Relaxed structures from a DFT study of Mg on Al's site next to Y on Al's site in Al2O3 (R-3c)

They can include metastable forms and reference structures, such as a clean host or a free molecule. Learned potentials proposed many of the starting structures, and made any amorphous part.

A periodic cell (Al74MgO114Y, charge +1, net moment 2 μB), relaxed in HSEsol:
190
Lattice="4.73 10.9236 -4.3021 7.0951 -9.5581 -4.3021 -11.8251 -1.3654 -4.3021" pbc="T T T"
O -0.726 -1.476 -11.831
O 1.638 0.117 -11.838
O -0.911 1.37 -11.847
Al -0.004 0.002 -11.005
Al 0.003 -2.731 -10.511
Al -2.354 1.372 -10.517
Al 2.355 1.365 -10.524
O -1.644 -5.343 -9.665
O -3.821 -4.079 -9.662
O 0.902 -4.095 -9.668
O -1.639 -2.841 -9.673
O 3.089 -2.843 -9.679
O -4.009 -1.251 -9.684
O 0.719 -1.258 -9.696
O 5.452 -1.248 -9.683
O -1.456 -0.016 -9.701
O 3.285 0.003 -9.691
O 0.717 1.25 -9.688
O 5.465 1.241 -9.702
O -4.001 1.251 -9.686
O -1.637 2.846 -9.679
O 3.105 2.839 -9.695
O -3.803 4.096 -9.678
O 0.92 4.081 -9.68
O -1.644 5.358 -9.687
Al 2.359 -1.369 -8.883
Al 4.742 2.695 -8.886
Al -0.009 -5.465 -8.838
Al -4.741 -5.448 -8.834
Al -2.369 -1.373 -8.845
Al 7.102 -1.317 -8.846
Al -4.709 2.736 -8.836
Al -0.011 2.72 -8.803
Al -2.36 6.829 -8.844
Al -4.731 -8.183 -8.362
Al -2.372 -4.101 -8.353
Al 2.331 -4.102 -8.365
Al -4.719 0.005 -8.363
Al -0.021 -0.019 -8.394
Al 4.749 -0.027 -8.395
Al 9.471 0.007 -8.367
Al -2.35 4.107 -8.361
Al 2.349 4.097 -8.39
Al -4.737 8.186 -8.349
O 1.641 -0.157 -7.584
O -0.768 1.432 -7.573
O 4.066 1.468 -7.565
O 1.525 2.672 -7.584
O -0.707 4.029 -7.552
O -0.923 -9.556 -7.54
O -3.09 -8.305 -7.542
O -5.458 -6.714 -7.53
O -0.732 -6.725 -7.534
O -3.289 -5.465 -7.522
O 1.432 -5.471 -7.519
O -5.463 -4.208 -7.531
O -0.736 -4.225 -7.519
O 3.982 -4.198 -7.521
O -3.083 -2.624 -7.525
O 1.618 -2.64 -7.537
O 6.36 -2.59 -7.517
O -5.61 -1.381 -7.527
O -0.918 -1.38 -7.532
O 3.809 -1.374 -7.539
O 8.542 -1.337 -7.517
O -3.091 -0.128 -7.535
O 6.375 -0.101 -7.536
O -5.444 1.485 -7.535
O 8.751 1.485 -7.54
O -3.293 2.736 -7.543
O 6.2 2.726 -7.539
O -5.446 3.987 -7.517
O 3.977 3.974 -7.474
O 8.745 3.988 -7.531
O -7.81 5.582 -7.513
O -3.087 5.577 -7.523
O 1.65 5.584 -7.539
O -5.642 6.822 -7.509
O -0.925 6.847 -7.537
O -3.092 8.085 -7.532
Al 2.438 1.292 -6.84
Al -7.091 -6.827 -6.686
Al -2.371 -6.833 -6.701
Al 2.351 -6.828 -6.681
Al -0.026 -2.759 -6.69
Al -4.717 -2.744 -6.69
Al 4.726 -2.729 -6.685
Al 9.468 -2.683 -6.668
Al -7.071 1.377 -6.686
Al -2.412 1.354 -6.726
Al 7.132 1.352 -6.7
Al -4.728 5.464 -6.685
Al 0.005 5.51 -6.715
Al 4.739 5.49 -6.655
Al -2.364 9.561 -6.711
Al 2.325 -1.446 -6.269
Al 2.371 -9.546 -6.224
Al -4.732 -5.473 -6.207
Al -0.008 -5.476 -6.212
Al 4.706 -5.46 -6.206
Al -7.082 -1.362 -6.196
Al -2.356 -1.366 -6.214
Al 7.092 -1.361 -6.212
Al -4.73 2.729 -6.205
Al 4.857 2.742 -6.25
Al -9.482 2.767 -6.192
Al -2.366 6.831 -6.218
Al 7.107 6.811 -6.206
Al 2.358 6.853 -6.21
Y 0.059 2.651 -5.849
O 3.124 2.801 -5.566
O 3.168 0.067 -5.536
O 3.085 -8.075 -5.372
O 0.901 -6.834 -5.357
O 5.648 -6.824 -5.397
O -1.639 -5.587 -5.366
O 3.075 -5.573 -5.364
O 7.803 -5.56 -5.37
O -8.729 -3.992 -5.375
O -4.009 -3.993 -5.379
O 0.716 -4.015 -5.369
O 5.447 -3.982 -5.387
O -6.175 -2.729 -5.381
O -1.453 -2.744 -5.378
O 3.272 -2.738 -5.379
O 0.726 -1.55 -5.377
O -8.739 -1.474 -5.389
O -3.995 -1.485 -5.374
O 5.439 -1.463 -5.375
O -6.382 0.112 -5.358
O -1.595 0.133 -5.393
O 1.264 0.994 -5.357
O -3.872 1.311 -5.396
O -8.565 1.361 -5.418
O 5.654 1.363 -5.384
O -6.382 2.618 -5.38
O -1.934 2.637 -5.362
O -4.05 4.225 -5.364
O 5.479 4.218 -5.375
O 0.86 4.48 -5.351
O -1.445 5.469 -5.378
O 3.322 5.524 -5.354
O 5.476 6.721 -5.359
O 0.71 6.816 -5.392
O 3.09 8.319 -5.371
O 0.928 9.59 -5.379
Al 4.732 -8.187 -4.546
Al -2.373 -4.101 -4.54
Al 2.356 -4.105 -4.53
Al 0.02 -0.135 -4.479
Al -9.46 -0.001 -4.542
Al -4.747 -0.021 -4.542
Al 4.789 0.008 -4.484
Al -2.432 4.149 -4.516
Al 2.401 4.248 -4.463
Al 4.725 8.185 -4.519
Al 2.376 -6.823 -4.06
Al -0.003 -2.779 -4.055
Al -4.725 -2.728 -4.069
Al 4.719 -2.731 -4.059
Al -7.094 1.363 -4.063
Al -2.417 1.375 -4.072
Al 0.008 5.541 -4.057
Al 4.766 5.486 -4.044
Mg 2.334 1.322 -3.72
O -0.669 1.313 -3.359
O 1.565 2.993 -3.289
O -0.922 4.108 -3.278
O 1.634 -5.368 -3.213
O -0.919 -4.109 -3.217
O 3.811 -4.1 -3.227
O 1.637 -2.881 -3.213
O -3.088 -2.84 -3.232
O -5.449 -1.255 -3.232
O -0.763 -1.292 -3.227
O 3.995 -1.241 -3.237
O -3.282 0.006 -3.23
O -5.461 1.255 -3.217
O 4.137 1.259 -3.234
O -3.112 2.851 -3.189
O 3.819 4.107 -3.237
O 1.65 5.435 -3.183
O 1.362 -0.169 -3.141
Al -2.38 -1.365 -2.39
Al 2.368 -1.423 -2.357
Al -0.022 2.764 -2.382
Al 0.02 -0.047 -1.871
O -1.63 -0.09 -1.099
O 0.732 1.485 -1.117
O 0.918 -1.396 -1.022

A periodic cell (Al74MgO114Y, net moment 1 μB), relaxed in HSEsol:
190
Lattice="4.73 10.9236 -4.3021 7.0951 -9.5581 -4.3021 -11.8251 -1.3654 -4.3021" pbc="T T T"
O -0.724 -1.475 -11.832
O 1.639 0.116 -11.836
O -0.915 1.369 -11.842
Al -0.002 0.004 -11.001
Al 0.001 -2.73 -10.516
Al -2.358 1.369 -10.513
Al 2.358 1.37 -10.521
O -1.644 -5.345 -9.668
O -3.82 -4.079 -9.664
O 0.902 -4.095 -9.675
O -1.639 -2.841 -9.677
O 3.087 -2.842 -9.681
O 0.721 -1.259 -9.695
O -4.008 -1.249 -9.683
O 5.452 -1.246 -9.681
O -1.454 -0.017 -9.699
O 3.287 0.003 -9.695
O 0.716 1.249 -9.692
O -4.002 1.252 -9.68
O 5.461 1.252 -9.691
O -1.638 2.846 -9.678
O 3.108 2.841 -9.703
O -3.808 4.095 -9.678
O 0.922 4.086 -9.681
O -1.646 5.358 -9.688
Al 2.362 -1.361 -8.879
Al 4.742 2.73 -8.854
Al -4.737 -5.45 -8.835
Al -0.01 -5.467 -8.843
Al -2.368 -1.372 -8.846
Al 7.099 -1.321 -8.844
Al -4.724 2.732 -8.842
Al 0 2.726 -8.801
Al -2.363 6.828 -8.844
Al -4.729 -8.184 -8.361
Al -2.37 -4.103 -8.36
Al 2.333 -4.1 -8.37
Al -4.724 0.002 -8.366
Al -0.009 -0.014 -8.385
Al 4.743 -0.012 -8.389
Al 9.467 0.009 -8.362
Al -2.353 4.102 -8.362
Al 2.377 4.091 -8.378
Al -4.734 8.19 -8.355
O 1.657 -0.147 -7.583
O -0.775 1.433 -7.576
O 4.052 1.466 -7.557
O 1.514 2.678 -7.597
O -0.714 4.032 -7.554
O -0.922 -9.557 -7.539
O -3.089 -8.304 -7.539
O -5.459 -6.715 -7.528
O -0.73 -6.723 -7.536
O -3.289 -5.464 -7.525
O 1.436 -5.468 -7.527
O -5.46 -4.211 -7.53
O -0.733 -4.223 -7.526
O 3.984 -4.199 -7.525
O -3.079 -2.626 -7.524
O 1.617 -2.641 -7.54
O 6.367 -2.596 -7.519
O -5.599 -1.389 -7.525
O -0.915 -1.379 -7.53
O 3.814 -1.379 -7.544
O 8.543 -1.34 -7.517
O -3.093 -0.129 -7.533
O 6.372 -0.102 -7.533
O -5.446 1.481 -7.532
O 8.742 1.485 -7.534
O -3.298 2.734 -7.542
O 6.186 2.733 -7.526
O -5.453 3.986 -7.523
O 4.022 3.989 -7.546
O 8.744 3.986 -7.528
O -7.81 5.582 -7.521
O -3.089 5.576 -7.525
O 1.652 5.584 -7.542
O -5.642 6.825 -7.515
O -0.924 6.845 -7.535
O -3.09 8.083 -7.529
Al 2.446 1.336 -6.773
Al -7.093 -6.828 -6.685
Al -2.369 -6.832 -6.695
Al 2.351 -6.827 -6.678
Al -0.026 -2.761 -6.689
Al -4.714 -2.747 -6.688
Al 4.73 -2.73 -6.688
Al 9.469 -2.696 -6.676
Al -7.078 1.366 -6.685
Al -2.412 1.353 -6.723
Al 7.101 1.371 -6.694
Al -4.732 5.462 -6.691
Al 0.008 5.506 -6.712
Al 4.736 5.46 -6.688
Al -2.366 9.564 -6.704
Al 2.32 -1.446 -6.273
Al 2.367 -9.545 -6.215
Al -4.731 -5.475 -6.207
Al -0.006 -5.48 -6.215
Al 4.711 -5.463 -6.209
Al -7.083 -1.362 -6.189
Al -2.357 -1.367 -6.213
Al 7.095 -1.357 -6.213
Al -4.734 2.726 -6.209
Al 4.731 2.745 -6.214
Al -9.486 2.762 -6.219
Al -2.365 6.831 -6.217
Al 2.365 6.838 -6.206
Al 7.1 6.816 -6.209
Y 0.067 2.652 -5.855
O 3.162 0.023 -5.522
O 3.09 -8.079 -5.369
O 0.922 -6.833 -5.379
O 5.647 -6.825 -5.393
O -1.643 -5.579 -5.383
O 3.084 -5.574 -5.365
O 7.803 -5.559 -5.366
O -8.731 -3.991 -5.376
O -4.01 -3.993 -5.378
O 0.718 -4.022 -5.371
O 5.451 -3.984 -5.388
O -6.173 -2.731 -5.376
O -1.455 -2.746 -5.378
O 3.274 -2.746 -5.386
O 0.723 -1.567 -5.374
O -8.736 -1.482 -5.373
O -3.995 -1.487 -5.37
O 5.442 -1.467 -5.374
O -1.605 0.126 -5.386
O 1.19 0.944 -5.395
O -3.872 1.311 -5.394
O -8.561 1.365 -5.409
O 5.646 1.363 -5.379
O -6.378 2.616 -5.378
O -1.929 2.633 -5.359
O 3.072 2.649 -5.444
O -4.047 4.224 -5.369
O 5.461 4.21 -5.375
O 0.862 4.477 -5.352
O -1.444 5.468 -5.378
O 3.322 5.496 -5.37
O 5.47 6.719 -5.368
O 0.713 6.816 -5.393
O 3.09 8.314 -5.371
O 0.927 9.588 -5.375
O -6.376 0.109 -5.346
Al 4.732 -8.189 -4.542
Al -2.371 -4.106 -4.54
Al 2.361 -4.109 -4.532
Al 0.022 -0.138 -4.476
Al -9.459 0.002 -4.547
Al -4.745 -0.021 -4.535
Al 4.791 0.006 -4.474
Al -2.427 4.148 -4.517
Al 2.438 4.139 -4.523
Al 4.728 8.184 -4.528
Al 2.371 -6.83 -4.054
Al 0.001 -2.783 -4.056
Al -4.723 -2.729 -4.065
Al 4.721 -2.735 -4.06
Al -7.094 1.363 -4.062
Al -2.416 1.372 -4.068
Al 0.035 5.53 -4.054
Al 4.751 5.477 -4.059
Mg 2.396 1.379 -3.879
O -0.685 1.302 -3.339
O 1.55 2.977 -3.267
O -0.922 4.105 -3.276
O 1.646 -5.361 -3.217
O -0.918 -4.108 -3.22
O 3.815 -4.1 -3.227
O 1.641 -2.873 -3.217
O -3.086 -2.84 -3.231
O -5.449 -1.257 -3.224
O -0.751 -1.293 -3.223
O 4.004 -1.255 -3.231
O 1.389 -0.119 -3.151
O -3.282 0.002 -3.226
O 4.143 1.225 -3.193
O -5.457 1.254 -3.216
O -3.113 2.85 -3.19
O 3.822 4.1 -3.229
O 1.663 5.422 -3.192
Al -2.375 -1.368 -2.386
Al 2.369 -1.4 -2.369
Al -0.016 2.756 -2.378
Al 0.029 -0.03 -1.883
O -1.627 -0.094 -1.095
O 0.724 1.487 -1.096
O 0.918 -1.39 -1.033

A periodic cell (Al74MgO114Y, charge -1), relaxed in HSEsol:
190
Lattice="4.73 10.9236 -4.3021 7.0951 -9.5581 -4.3021 -11.8251 -1.3654 -4.3021" pbc="T T T"
O -0.728 -1.479 -11.812
O 1.639 0.112 -11.819
O -0.917 1.366 -11.822
Al 0 0 -10.994
Al 0.003 -2.732 -10.511
Al -2.365 1.367 -10.515
Al 2.366 1.367 -10.519
O -1.647 -5.342 -9.677
O -3.813 -4.084 -9.671
O 0.915 -4.104 -9.683
O -1.635 -2.832 -9.663
O 3.09 -2.844 -9.695
O -4.003 -1.257 -9.694
O 0.72 -1.252 -9.669
O 5.45 -1.251 -9.681
O -1.444 0.001 -9.67
O 3.272 -0.002 -9.671
O 0.722 1.249 -9.678
O 5.451 1.248 -9.68
O -4.004 1.257 -9.685
O -1.634 2.84 -9.672
O 3.094 2.848 -9.697
O -3.804 4.095 -9.677
O 0.913 4.105 -9.702
O -1.642 5.352 -9.679
Al 0.019 2.738 -8.858
Al -4.729 -5.458 -8.839
Al -0.007 -5.464 -8.846
Al -2.375 -1.354 -8.848
Al 2.361 -1.378 -8.85
Al 7.093 -1.356 -8.841
Al -4.723 2.73 -8.842
Al 4.727 2.725 -8.846
Al -2.371 6.828 -8.844
Al -4.731 -8.189 -8.366
Al -2.366 -4.098 -8.37
Al 2.372 -4.115 -8.38
Al -4.754 -0.008 -8.374
Al 0.004 0.007 -8.365
Al 4.727 0.001 -8.367
Al 9.463 0 -8.36
Al -2.365 4.103 -8.373
Al 2.379 4.114 -8.382
Al -4.737 8.194 -8.358
O 1.658 -2.646 -7.575
O 3.826 -1.389 -7.552
O -3.115 -0.118 -7.569
O 1.455 2.767 -7.599
O 4.031 4.001 -7.565
O -0.923 -9.56 -7.521
O -3.093 -8.307 -7.526
O -5.454 -6.716 -7.518
O -0.732 -6.721 -7.531
O -3.283 -5.455 -7.53
O 1.444 -5.474 -7.538
O -5.458 -4.218 -7.53
O -0.727 -4.221 -7.534
O 4.008 -4.21 -7.534
O -3.089 -2.626 -7.527
O 6.378 -2.615 -7.532
O -5.617 -1.398 -7.539
O 8.539 -1.352 -7.518
O -0.899 -1.349 -7.471
O 1.619 -0.108 -7.479
O 6.368 -0.112 -7.533
O -5.445 1.489 -7.533
O -0.735 1.469 -7.501
O 4.019 1.483 -7.546
O 8.741 1.477 -7.524
O -3.286 2.745 -7.533
O 6.191 2.725 -7.531
O -5.454 3.993 -7.527
O -0.726 4.011 -7.54
O 8.74 3.981 -7.522
O -7.814 5.578 -7.517
O -3.088 5.574 -7.533
O 1.639 5.584 -7.538
O -5.647 6.828 -7.513
O -0.924 6.836 -7.534
O -3.093 8.078 -7.521
Al -7.092 -6.829 -6.694
Al -2.377 -6.829 -6.701
Al 2.357 -6.829 -6.686
Al 0.033 -2.791 -6.695
Al -4.747 -2.746 -6.694
Al 4.754 -2.749 -6.695
Al 9.46 -2.716 -6.692
Al -7.086 1.367 -6.69
Al -2.424 1.369 -6.698
Al 2.406 1.437 -6.654
Al 7.102 1.359 -6.693
Al -4.727 5.469 -6.696
Al 0.004 5.5 -6.693
Al 4.735 5.451 -6.686
Al -2.369 9.557 -6.692
Al -0.008 2.83 -6.261
Al 2.36 -9.558 -6.21
Al -4.735 -5.462 -6.218
Al -0.009 -5.506 -6.215
Al 4.728 -5.462 -6.21
Al -7.082 -1.355 -6.214
Al -2.427 -1.402 -6.236
Al 2.445 -1.407 -6.248
Al 7.092 -1.363 -6.212
Al -9.478 2.744 -6.222
Al 4.77 2.747 -6.221
Al -4.757 2.755 -6.214
Al -2.368 6.832 -6.216
Al 2.368 6.824 -6.204
Al 7.097 6.818 -6.211
O 1.034 1.667 -5.464
O 3.095 -8.085 -5.373
O 0.925 -6.853 -5.385
O 5.638 -6.808 -5.352
O -1.654 -5.571 -5.388
O 3.09 -5.584 -5.374
O 0.711 -4.094 -5.357
O -8.736 -3.997 -5.369
O -4.01 -3.986 -5.382
O 5.469 -3.99 -5.381
O 3.319 -2.774 -5.39
O -6.188 -2.74 -5.379
O -1.44 -2.726 -5.373
O 0.882 -1.766 -5.411
O -4.043 -1.494 -5.378
O 5.454 -1.48 -5.382
O -1.934 0.118 -5.408
O 3.096 0.078 -5.422
O -8.547 1.364 -5.378
O -3.886 1.423 -5.358
O 5.662 1.358 -5.387
O -6.388 2.626 -5.379
O -1.643 2.618 -5.378
O 3.185 2.705 -5.427
O -4.002 4.218 -5.383
O 5.479 4.223 -5.382
O 0.723 4.278 -5.396
O -1.452 5.474 -5.382
O 3.288 5.466 -5.373
O 0.717 6.745 -5.387
O 5.455 6.714 -5.37
O 0.912 9.562 -5.372
O 7.812 -5.557 -5.349
O -8.716 -1.487 -5.346
O -6.363 0.115 -5.348
O 3.072 8.286 -5.344
Y 0.049 0.017 -4.814
Al -9.466 -0.004 -4.551
Al 4.739 -8.197 -4.543
Al -2.371 -4.091 -4.538
Al 2.364 -4.113 -4.542
Al -4.735 0.007 -4.536
Al 4.705 0.006 -4.538
Al -2.357 4.104 -4.54
Al 2.367 4.077 -4.55
Al 4.726 8.187 -4.531
Al 2.372 -6.835 -4.061
Al -4.739 -2.725 -4.066
Al 4.728 -2.734 -4.067
Al -7.1 1.358 -4.064
Al 0.015 5.47 -4.064
Al 4.724 5.46 -4.061
Al 0.011 -2.794 -4.029
Al -2.419 1.385 -4.036
Mg 2.417 1.412 -3.964
O 1.653 -5.368 -3.214
O -0.927 -4.122 -3.217
O 3.821 -4.107 -3.228
O 1.654 -2.881 -3.206
O -3.099 -2.846 -3.227
O -0.747 -1.356 -3.159
O -5.462 -1.258 -3.221
O 4.006 -1.269 -3.225
O -3.308 -0.002 -3.21
O 4.144 1.235 -3.186
O -5.466 1.254 -3.21
O -0.805 1.294 -3.154
O -3.107 2.861 -3.219
O 1.596 2.972 -3.188
O -0.928 4.113 -3.227
O 3.821 4.105 -3.217
O 1.647 5.405 -3.232
O 1.447 -0.051 -3.105
Al -2.373 -1.378 -2.376
Al 2.371 -1.378 -2.368
Al -0.008 2.745 -2.382
Al 0.005 -0.023 -1.93
O -1.641 -0.125 -1.061
O 0.713 1.483 -1.063
O 0.916 -1.383 -1.03
